Computed values

Crystal	Space group	Method	T_c obtained by solving the anisotropic Eliashberg equations [K]	experimental value
Li3Al	Fm-3m	anisotropic Eliashberg theory in PBEsol	1.6	-
BeTi₂	I4/mcm	anisotropic Eliashberg theory in PBEsol	0.3	-
Lu₃S₄	I4/mmm	anisotropic Eliashberg theory in PBEsol	0.0	-
SrPt3Ga2	P6/mmm	anisotropic Eliashberg theory in PBEsol	0.0	-
BaOs₂P₂	I4/mmm	anisotropic Eliashberg theory in PBEsol	0.0	-
LiZrIn2	P4/mmm	anisotropic Eliashberg theory in PBEsol	0.8	-
NOSc₂	R3̄m	anisotropic Eliashberg theory in PBEsol	0.2	-
B1 LaSe	-	anisotropic Eliashberg theory in PBEsol	0.1	superconducting temperature = 1.02 K (NaCl type)